Computed values

Within r2SCAN, cubic In2O3 (space group Ia-3) in which Se replaces 2.08% of the O atoms (9.5×10²⁰ cm⁻³) (periodically repeated neutral dopants, lattice constants fixed at the undoped r2SCAN values, no SOC) (remark: not checked against measurements) is found to have a host-band free-carrier count per dopant of 0.00.
AlN (P63mc) with Se on 2.78% of the N sites (1.3×10²¹ cm⁻³) (periodic array of neutral dopants, at the undoped r2SCAN lattice, site symmetry m, no spin-orbit coupling) was studied in LAK on r2SCAN geometries (remark: not checked against measurements; one dopant per cell can't show mixed charge states), where its host-band free-carrier count per dopant equals 0.00.
Within HSE06 on r2SCAN geometries, SiGe (F-43m) with Pb replacing 1.56% of the Si atoms (3.7×10²⁰ cm⁻³) (neutral dopants arranged periodically in an ordered alloy, fixed undoped r2SCAN cell, without spin-orbit interaction) (remark: not checked against measurements) is found to have a host-band free-carrier count per dopant of 0.00, a calculated host bandgap before doping of 1.092 eV and a calculated gap between occupied and unoccupied bands of the doped supercell at the sampled k-points of 1.054 eV.
Within r2SCAN, InP (F-43m) with Sb on 1.56% of the P sites (3.1×10²⁰ cm⁻³) (periodic array of neutral dopants, at the undoped r2SCAN+rVV10 lattice, no spin-orbit coupling) (remark: not checked against measurements) is found to have a host-band free-carrier count per dopant of 0.00.